Simulation summary

According to r²SCAN+rVV10, from the Fermi surface, B$_{2}$Rh$_{3}$Sc (space group P6/mmm, no. 191) has a directionally averaged Drude plasma energy of 3.96 eV. According to r²SCAN+rVV10, from the Fermi surface, AgBi$_{2}$K$_{4}$Sn (space group Pma2, no. 28) has a directionally averaged Drude plasma energy of 2.04 eV.